| Crystal | Symmetry | Theory | Bulk modulus [GPa] |
|---|---|---|---|
| NbO(PO4) | P4/n | r2SCAN meta-GGA | 61 |